Formula	Symmetry	Theory	Remark	Energy of mixing from TlGaSe2 and TlAlSe2 in the I4/mcm structure [meV/atom]
Tl2AlGaSe4	I-42m	MACE-MPA-0 (machine-learned potential)	doubtful: the cell and its end members may not have kept one structure	2.310